- the reaction SiH2Br2* → SiH2Br* + Br* on Mo/Si-terminated tetragonal MoSi2(110): harmonic transition-state theory on rev-vdW-DF2 (remark: this method missed its lab check on barriers; it probably has a faster way to split; the saddle is mainly another motion than the bond's breaking) log10 of the forward rate constant in s⁻¹ (200 °C) 9.3, log10 of the forward rate constant in s⁻¹ (300 °C) 9.9, log10 of the forward rate constant in s⁻¹ (400 °C) 10.2, log10 of the backward rate constant in s⁻¹ (300 °C, per site at unit coverages) 8.5, log10 of the reaction probability per collision from the gas (300 °C) 0.0
- elementary step SiH4* → SiH3* + H* on the Si termination of Mo3Si(110) at 8.9 nm⁻² Cl precoverage, 1.35 nm² surface supercell: harmonic transition-state theory on r²SCAN+rVV10//rev-vdW-DF2 (remark: the same calculation in rev-vdW-DF2 missed its lab check on clean surfaces' barriers; the layer rearranges into a higher form than its reference, and a lower one may exist) log10 of the forward rate constant in s⁻¹ (200 °C) -1.3, log10 of the forward rate constant in s⁻¹ (300 °C) 0.6, log10 of the forward rate constant in s⁻¹ (400 °C) 2.0, log10 of the backward rate constant in s⁻¹ (300 °C, per site at unit coverages) 7.4, log10 of the reaction probability per collision from the gas (300 °C, if the layer doesn't block it) -10.7